Relaxed structures from a DFT study of Ca on Mg's site in MgZn7Se8 (F-43m)

They can include metastable forms and reference structures, such as a clean host or a free molecule. Learned potentials proposed many of the starting structures, and made any amorphous part.

A periodic cell (CaMg3Se32Zn28), relaxed in r2SCAN with forces of up to 0.20 eV/Å left:
64
Lattice="0 11.4043 0 -11.4043 0 0 0 0 11.4043" pbc="T T T"
Zn -8.511 2.893 0.003
Zn -2.896 2.893 0
Zn -0.001 5.699 0
Zn -8.512 8.508 0.001
Zn -2.89 8.515 0
Se -4.277 1.429 1.426
Se -1.426 4.279 1.425
Se -9.973 7.123 1.428
Se -7.124 9.977 1.427
Se -7.13 4.268 1.466
Se -4.26 7.141 1.47
Se -9.812 1.593 1.594
Se -1.576 9.828 1.576
Zn -5.696 2.857 2.855
Zn -0.002 2.893 2.896
Zn -8.545 5.698 2.854
Zn -2.857 5.695 2.855
Zn -5.707 8.542 2.854
Zn 0 8.515 2.89
Zn -8.512 11.403 2.895
Zn -2.89 11.401 2.89
Se -1.426 1.43 4.277
Se -7.135 1.476 4.263
Se -9.927 4.265 4.266
Se -4.274 4.278 4.274
Se -7.121 7.121 4.272
Se -1.471 7.14 4.258
Se -4.263 9.929 4.26
Se -9.969 9.974 4.279
Mg -5.697 0.002 5.696
Zn -8.55 2.85 5.709
Zn -2.856 2.855 5.697
Mg -11.4 5.708 5.697
Zn -5.698 5.698 5.698
Zn -8.539 8.541 5.695
Zn -2.855 8.544 5.704
Zn 0 11.399 5.7
Se -9.977 1.427 7.124
Se -4.264 1.474 7.136
Se -7.12 4.276 7.117
Se -1.467 4.267 7.129
Se -9.925 7.139 7.138
Se -4.272 7.122 7.119
Se -7.132 9.933 7.133
Se -1.427 9.976 7.123
Zn -5.716 2.847 8.545
Zn -0.002 2.894 8.511
Zn -8.545 5.684 8.544
Zn -2.856 5.696 8.543
Zn -5.694 8.54 8.539
Zn -0.001 8.509 8.512
Zn -8.511 11.4 8.509
Zn -2.894 11.402 8.513
Se -1.593 1.594 9.81
Se -9.811 9.811 9.811
Se -4.269 4.262 9.924
Se -7.138 7.138 9.924
Se -7.126 1.426 9.976
Se -9.973 4.278 9.974
Se -1.429 7.123 9.971
Se -4.279 9.974 9.969
Ca -11.387 0.017 11.386
Mg -5.696 5.707 11.399
Zn -5.701 11.399 11.403

A periodic cell (CaMg3Se32Zn28, charge +2), relaxed in r2SCAN:
64
Lattice="0 11.4043 0 -11.4043 0 0 0 0 11.4043" pbc="T T T"
Zn -5.593 0.034 0.038
Zn -2.89 2.885 0.023
Zn -11.277 5.717 0.037
Zn -8.387 8.591 0.207
Zn -3.01 8.509 0.3
Se -9.873 0.844 0.843
Se -7.241 4.164 1.44
Se -1.409 4.329 1.402
Se -4.244 1.481 1.483
Se -9.946 7.189 1.468
Se -1.499 9.941 1.547
Se -6.887 9.956 1.516
Se -4.34 7.032 1.55
Zn -8.507 11.327 2.707
Zn -8.525 5.714 2.822
Zn -2.867 0.029 2.884
Zn -5.73 2.872 2.875
Zn -2.83 5.696 2.91
Zn -0.031 8.558 2.897
Zn -5.614 8.511 3.002
Zn -0.304 3.096 3.106
Se -7.254 1.451 4.163
Se -9.9 4.192 4.187
Se -9.953 10.005 4.243
Se -1.409 1.401 4.346
Se -4.288 4.294 4.293
Se -7.137 7.12 4.312
Se -1.455 7.168 4.298
Se -4.211 9.979 4.322
Mg -11.343 5.661 5.645
Zn -11.275 0.018 5.727
Zn -8.538 2.821 5.727
Zn -2.831 2.917 5.714
Zn -5.696 5.725 5.732
Zn -8.526 8.625 5.671
Zn -2.862 8.571 5.738
Mg -5.819 11.4 5.658
Se -4.346 1.55 7.027
Se -7.145 4.316 7.124
Se -9.868 7.127 7.114
Se -9.948 1.459 7.193
Se -1.445 4.312 7.163
Se -4.271 7.166 7.165
Se -7.2 9.97 7.238
Se -1.398 10.057 7.185
Zn -0.349 8.08 8.088
Zn -3.043 0.285 8.517
Zn -5.619 3.001 8.512
Zn -8.384 0.194 8.601
Zn -0.028 2.898 8.555
Zn -8.545 5.669 8.623
Zn -2.857 5.735 8.575
Zn -5.682 8.585 8.588
Se -1.526 1.569 9.917
Se -6.885 1.517 9.956
Se -9.961 4.245 10.006
Se -4.225 4.334 9.975
Se -7.213 7.245 9.959
Se -4.178 9.997 10
Se -1.397 7.184 10.066
Ca -0.985 10.273 10.25
Se -9.586 10.538 10.546
Zn -8.505 2.706 11.328
Mg -5.821 5.68 11.395

A periodic cell (CaMg7Se64Zn56), relaxed in r2SCAN:
128
Lattice="-11.4043 0 11.4043 0 11.4043 11.4043 -11.4043 11.4043 0" pbc="T T T"
Mg -5.703 5.701 0.017
Zn -8.516 8.518 0
Zn -2.887 0.002 2.887
Zn -5.706 2.855 2.854
Zn -8.553 5.703 2.853
Zn -2.854 5.708 2.854
Zn -11.407 8.523 2.887
Zn -5.701 8.555 2.853
Se -4.277 4.277 4.278
Se -7.129 7.129 4.278
Se -9.977 9.978 4.279
Se -12.832 12.834 4.279
Mg -5.7 0.014 5.701
Zn -8.554 2.853 5.701
Zn -2.854 2.855 5.706
Mg -11.389 5.704 5.7
Zn -5.704 5.704 5.704
Mg -0.016 5.701 5.704
Zn -14.258 8.553 5.706
Zn -8.554 8.555 5.706
Zn -2.853 8.555 5.701
Zn -11.406 11.407 5.704
Mg -5.702 11.388 5.704
Zn -8.552 14.26 5.707
Se -7.13 4.276 7.13
Se -4.277 7.129 7.13
Se -12.832 9.978 7.129
Se -9.978 12.832 7.129
Se -9.944 7.165 7.164
Se -7.165 9.943 7.166
Se -15.646 12.866 7.164
Se -12.868 15.645 7.166
Zn -8.514 0.001 8.514
Zn -11.41 2.895 8.515
Zn -0.001 8.518 8.516
Zn -5.702 2.854 8.554
Zn -14.259 5.709 8.551
Zn -8.554 5.707 8.554
Zn -2.853 5.703 8.553
Zn -17.104 8.553 8.552
Zn -11.406 8.556 8.555
Zn -5.706 8.555 8.554
Zn -14.256 11.407 8.556
Zn -8.555 11.408 8.554
Zn -11.405 14.257 8.555
Zn -5.707 14.26 8.552
Se -7.163 7.164 9.945
Se -9.945 9.946 9.945
Se -12.862 12.863 9.948
Se -15.644 15.645 9.943
Se -9.977 4.278 9.978
Se -12.832 7.128 9.979
Se -15.682 9.978 9.979
Se -4.278 9.978 9.977
Se -18.534 12.833 9.979
Se -7.128 12.832 9.979
Se -9.978 15.682 9.979
Se -12.833 18.533 9.978
Ca -11.396 0.004 11.398
Zn -14.295 2.893 11.403
Zn -8.515 2.895 11.41
Zn -11.406 5.705 11.406
Mg -5.699 5.704 11.39
Zn -2.887 8.523 11.407
Zn -14.256 8.557 11.405
Zn -8.555 8.556 11.406
Zn -17.108 11.407 11.405
Mg -11.404 11.403 11.405
Zn -5.704 11.407 11.406
Zn -14.255 14.256 11.406
Zn -8.555 14.257 11.405
Zn -11.406 17.108 11.406
Se -12.834 4.278 12.834
Se -9.979 7.128 12.832
Se -18.533 9.978 12.834
Se -7.129 9.978 12.833
Se -15.682 12.831 12.832
Se -4.278 12.834 12.833
Se -12.832 15.681 12.832
Se -9.977 18.533 12.833
Se -15.646 7.165 12.866
Se -12.865 9.946 12.865
Se -9.947 12.864 12.863
Se -7.166 15.645 12.868
Se -18.539 15.676 12.873
Se -15.671 18.544 12.87
Se -21.233 12.984 12.981
Se -12.976 21.241 12.976
Zn -11.403 2.893 14.295
Zn -8.551 5.709 14.259
Zn -11.405 8.557 14.256
Zn -5.706 8.553 14.258
Zn -19.921 11.411 14.296
Zn -14.255 11.408 14.255
Zn -8.556 11.407 14.256
Zn -17.104 14.261 14.259
Zn -11.406 14.256 14.255
Zn -14.258 17.107 14.259
Se -12.865 7.164 15.647
Se -15.644 9.944 15.645
Se -7.163 12.866 15.647
Se -9.942 15.645 15.645
Se -9.978 9.978 15.683
Se -12.832 12.831 15.683
Se -18.538 12.872 15.676
Se -21.342 15.675 15.674
Se -15.681 15.682 15.681
Se -18.532 18.533 15.682
Se -12.868 18.544 15.671
Se -15.669 21.344 15.669
Zn -8.552 8.553 17.104
Zn -11.406 11.407 17.107
Zn -14.259 14.261 17.104
Zn -17.107 17.109 17.107
Se -12.834 9.978 18.533
Se -9.978 12.833 18.534
Se -15.675 12.872 18.539
Se -18.533 15.682 18.533
Se -12.872 15.676 18.539
Se -21.344 18.541 18.54
Se -15.681 18.533 18.533
Se -18.54 21.343 18.54
Zn -14.295 11.41 19.921
Zn -19.956 17.106 19.956
Se -12.98 12.983 21.234
Se -21.23 21.233 21.23
Se -15.673 15.675 21.342
Se -18.539 18.541 21.345

A periodic cell (CaMg3Se32Zn28, charge +2), relaxed in HSE06:
64
Lattice="0 11.4043 0 -11.4043 0 0 0 0 11.4043" pbc="T T T"
Zn -5.585 0.033 0.035
Zn -2.883 2.88 0.02
Zn -11.277 5.723 0.026
Zn -8.387 8.597 0.208
Zn -3.021 8.51 0.294
Se -9.874 0.838 0.835
Se -7.24 4.175 1.447
Se -1.415 4.339 1.393
Se -4.243 1.482 1.483
Se -4.352 7.021 1.543
Se -9.947 7.189 1.462
Se -1.489 9.935 1.542
Se -6.883 9.959 1.52
Zn -8.503 11.328 2.719
Zn -8.529 5.722 2.829
Zn -2.871 0.018 2.877
Zn -5.727 2.872 2.874
Zn -2.837 5.697 2.913
Zn -0.022 8.554 2.901
Zn -5.614 8.507 3.009
Zn -0.32 3.095 3.103
Se -7.248 1.452 4.17
Se -9.901 4.187 4.186
Se -9.951 10.008 4.242
Se -1.418 1.389 4.345
Se -4.288 4.289 4.29
Se -7.14 7.122 4.32
Se -1.449 7.162 4.306
Se -4.214 9.981 4.336
Mg -11.338 5.655 5.64
Zn -11.277 0.015 5.729
Zn -8.535 2.825 5.728
Zn -2.835 2.914 5.708
Zn -5.689 5.723 5.729
Zn -8.533 8.627 5.676
Zn -2.856 8.567 5.746
Mg -5.826 11.396 5.661
Se -4.356 1.545 7.018
Se -7.145 4.322 7.123
Se -9.868 7.113 7.105
Se -9.95 1.459 7.192
Se -1.442 4.318 7.155
Se -4.272 7.164 7.165
Se -7.199 9.969 7.239
Se -1.4 10.061 7.198
Zn -0.356 8.066 8.075
Zn -3.045 0.285 8.515
Zn -5.623 3.006 8.507
Zn -8.382 0.202 8.598
Zn -0.026 2.9 8.552
Zn -8.542 5.673 8.625
Zn -2.855 5.741 8.571
Zn -5.678 8.585 8.588
Se -1.511 1.554 9.922
Se -6.883 1.519 9.958
Se -9.957 4.242 10.006
Se -4.223 4.338 9.979
Se -7.21 7.246 9.962
Se -4.173 9.996 9.996
Se -1.402 7.195 10.067
Ca -0.981 10.268 10.256
Se -9.588 10.563 10.562
Zn -8.497 2.721 11.329
Mg -5.828 5.674 11.39

A periodic cell (CaMg3Se32Zn28), relaxed in HSE06:
64
Lattice="0 11.4043 0 -11.4043 0 0 0 0 11.4043" pbc="T T T"
Zn -8.513 2.889 0.002
Zn -2.892 2.887 0
Zn 0 5.7 -0.001
Zn -8.516 8.51 -0.001
Zn -2.883 8.518 0
Zn -5.702 11.4 -0.001
Se -4.276 1.426 1.425
Se -1.426 4.276 1.424
Se -9.974 7.125 1.425
Se -7.126 9.975 1.425
Se -7.13 4.271 1.462
Se -4.261 7.14 1.466
Se -9.825 1.577 1.579
Se -1.561 9.84 1.561
Zn -5.698 2.853 2.851
Zn -0.002 2.887 2.891
Zn -8.548 5.701 2.851
Zn -2.853 5.696 2.852
Zn -5.706 8.547 2.853
Zn 0 8.518 2.883
Zn -8.516 11.401 2.89
Zn -2.884 11.4 2.883
Se -1.426 1.426 4.276
Se -7.135 1.469 4.264
Se -9.933 4.266 4.265
Se -4.273 4.276 4.273
Se -7.124 7.125 4.273
Se -1.467 7.141 4.26
Se -4.261 9.933 4.26
Se -9.973 9.975 4.276
Mg -5.695 0.001 5.694
Zn -8.551 2.85 5.707
Zn -2.852 2.853 5.698
Mg -11.4 5.708 5.695
Zn -5.7 5.698 5.7
Zn -8.546 8.547 5.697
Zn -2.853 8.547 5.705
Zn 0 11.4 5.702
Se -9.975 1.426 7.125
Se -4.265 1.468 7.134
Se -7.125 4.276 7.123
Se -1.462 4.271 7.129
Se -9.931 7.136 7.135
Se -4.274 7.125 7.122
Se -7.13 9.937 7.13
Se -1.425 9.975 7.125
Zn -5.71 2.848 8.549
Zn -0.002 2.889 8.513
Zn -8.549 5.691 8.549
Zn -2.853 5.7 8.547
Zn -5.697 8.547 8.545
Zn -0.001 8.51 8.515
Zn -8.514 11.397 8.512
Zn -2.891 11.401 8.515
Se -1.579 1.577 9.824
Se -9.827 9.824 9.826
Se -4.267 4.265 9.931
Se -7.136 7.136 9.931
Se -7.127 1.425 9.974
Se -9.975 4.276 9.974
Se -1.426 7.124 9.973
Se -4.276 9.975 9.973
Ca -11.388 0.016 11.388
Mg -5.695 5.708 11.398

A periodic cell (CaMg3Se32Zn28, charge +2), relaxed in DD-RSH-CAM:
64
Lattice="0 11.4043 0 -11.4043 0 0 0 0 11.4043" pbc="T T T"
Zn -5.578 0.03 0.033
Zn -2.882 2.882 0.021
Zn -11.278 5.727 0.024
Zn -8.389 8.597 0.209
Zn -3.029 8.498 0.3
Se -9.906 0.831 0.827
Se -7.239 4.178 1.439
Se -1.41 4.339 1.389
Se -4.243 1.485 1.486
Se -4.368 7.002 1.541
Se -9.949 7.191 1.464
Se -1.491 9.935 1.538
Se -6.881 9.963 1.52
Zn -8.512 11.331 2.717
Zn -8.528 5.722 2.828
Zn -2.87 0.019 2.878
Zn -5.729 2.874 2.875
Zn -2.833 5.697 2.914
Zn -0.023 8.554 2.902
Zn -5.613 8.506 3.013
Zn -0.298 3.069 3.078
Se -7.247 1.445 4.173
Se -9.902 4.186 4.186
Se -9.953 10.008 4.244
Se -1.413 1.385 4.347
Se -4.286 4.288 4.291
Se -7.141 7.12 4.322
Se -1.441 7.158 4.321
Se -4.22 9.991 4.345
Mg -11.331 5.65 5.633
Zn -11.278 0.014 5.733
Zn -8.534 2.825 5.729
Zn -2.829 2.915 5.708
Zn -5.685 5.724 5.73
Zn -8.528 8.629 5.676
Mg -5.832 11.396 5.656
Zn -2.851 8.579 5.752
Se -4.373 1.544 6.999
Se -7.147 4.323 7.122
Se -9.864 7.098 7.09
Se -9.952 1.46 7.196
Se -1.433 4.334 7.15
Se -4.266 7.165 7.167
Se -7.19 9.975 7.235
Se -1.396 10.07 7.215
Zn -0.354 8.054 8.062
Zn -3.053 0.291 8.5
Zn -5.621 3.01 8.506
Zn -8.383 0.202 8.598
Zn -0.028 2.902 8.552
Zn -8.539 5.674 8.627
Zn -2.85 5.747 8.583
Zn -5.671 8.589 8.591
Se -1.513 1.549 9.922
Se -6.88 1.518 9.963
Se -9.958 4.242 10.007
Se -4.229 4.347 9.989
Se -7.202 7.243 9.968
Se -4.156 9.995 9.996
Se -1.397 7.212 10.077
Ca -0.988 10.266 10.253
Se -9.605 10.568 10.567
Zn -8.506 2.719 11.331
Mg -5.834 5.671 11.388

A periodic cell (CaMg3Se32Zn28), relaxed in DD-RSH-CAM:
64
Lattice="0 11.4043 0 -11.4043 0 0 0 0 11.4043" pbc="T T T"
Zn -8.512 2.89 0.002
Zn -2.893 2.887 0
Zn 0 5.7 -0.001
Zn -8.515 8.509 -0.001
Zn -2.883 8.518 -0.001
Zn -5.703 11.4 -0.001
Se -4.276 1.425 1.424
Se -1.426 4.274 1.424
Se -9.975 7.125 1.424
Se -7.128 9.975 1.424
Se -7.122 4.279 1.455
Se -4.268 7.133 1.459
Se -9.832 1.57 1.572
Se -1.554 9.847 1.553
Zn -5.699 2.852 2.85
Zn -0.002 2.887 2.892
Zn -8.548 5.701 2.85
Zn -2.852 5.697 2.851
Zn -5.706 8.548 2.852
Zn 0.001 8.518 2.882
Zn -8.514 11.4 2.891
Zn -2.884 11.4 2.883
Se -1.426 1.425 4.276
Se -7.128 1.462 4.272
Se -9.94 4.273 4.272
Se -4.273 4.276 4.273
Se -7.125 7.126 4.274
Se -1.46 7.134 4.267
Se -4.268 9.94 4.267
Se -9.975 9.975 4.276
Mg -5.694 0.001 5.693
Zn -8.552 2.849 5.706
Zn -2.851 2.852 5.699
Mg -11.399 5.709 5.694
Zn -5.701 5.698 5.7
Zn -8.547 8.549 5.698
Zn -2.853 8.548 5.705
Zn 0 11.4 5.702
Se -9.975 1.424 7.127
Se -4.273 1.461 7.127
Se -7.126 4.274 7.125
Se -1.455 4.279 7.121
Se -9.939 7.129 7.128
Se -4.274 7.126 7.124
Se -7.122 9.945 7.121
Se -1.425 9.975 7.127
Zn -0.002 2.89 8.511
Zn -2.852 5.701 8.547
Zn -5.698 8.549 8.546
Zn -0.001 8.508 8.514
Zn -8.512 11.397 8.511
Zn -2.892 11.4 8.514
Zn -5.708 2.848 8.55
Zn -8.551 5.693 8.55
Se -1.572 1.57 9.831
Se -9.834 9.83 9.833
Se -4.274 4.273 9.938
Se -7.128 7.129 9.938
Se -7.128 1.424 9.975
Se -9.976 4.274 9.975
Se -1.426 7.125 9.974
Se -4.276 9.975 9.974
Ca -11.388 0.016 11.388
Mg -5.694 5.708 11.398
